First-principles data

Al2Ta3Ti3C4 (P-3m1, #164), Zr substituting for Ta (6-fold site), on 1 of 12 sublattice sites by PBEsol → substitutional energy 0.15 eV
Na2La2Si3O10 (I4/mmm), F substituting for O (site 2 of 4), 5% F by r²SCAN+D3(BJ) (remark: doubtful) → total spin magnetic moment of the cell 0.249 μ_B, largest local magnetic moment (spin contribution) 0.020 μ_B
fcc titanium (001) surface, 12.3 Å thick film by rSCAN → N(E) within ~0.2 eV of E_F 1.996 states/eV per atom
Au3Ir2Pt (P4mm, #99) by WC (remark: doubtful: it includes the strain energy of another functional's geometry) → E_form 0.09 eV/atom